Calculated properties

Formula	Space group	System	Functional	Remark	Smallest-magnitude principal value of the ¹¹B hyperfine tensor [MHz]	Intermediate-magnitude principal value of the ¹¹B hyperfine tensor [MHz]	¹¹B hyperfine tensor eigenvalue of largest magnitude [MHz]	Core-polarization contribution to the ¹¹B isotropic hyperfine coupling constant [MHz]
h-BN	P63/mmc	O on N's site next to O on N's site, at the measured lattice, charge -1, spin 1/2, about C1 symmetry, nucleus: B with 3 N at 1.44 to 1.48 Å, 3.47 Å from the atom with the most spin	DFT-HSE06	in a test radical the isotropic part was over 25% off the all-electron value	0.72	1.99	7.99	-3.74